DFT results

Nb$_2$Pd (space group I4/mmm) by HSE06, intrinsic part, bands filled at 300 K => spin Hall conductivity in HSE06 -257 ħ/e S/cm, spin Hall conductivity in HSE06 with the spin along its own flow 206 ħ/e S/cm